{"compound": "Mn2SiSe4", "space_group": "Pnma", "method": "hybrid DFT (HSE06)", "calculated minimum direct energy gap [eV]": 1.92}